DFT results

According to r2SCAN, tetragonal NiIr3 intermetallic (I4/mmm) has an electronic density of states at the Fermi level N(E_F) of 0.88 per eV per atom. At the r2SCAN level, NbPd9Sb2 (P4/mmm) shows an electronic density of states at the Fermi level N(E_F) of 0.68 per eV per atom.